Calculated properties

TaNbCo6 [P4/mmm], 1 + 1 superlattice
functional: PET-OMat-S (machine-learned potential)
formation energy: -0.20 eV atom⁻¹